Computed values

Calculations on Ag$_{2}$Y$_{3}$La in P4/mmm, no. 123 with DFT-r2SCAN yield a theoretical energy band gap of 0.00 eV.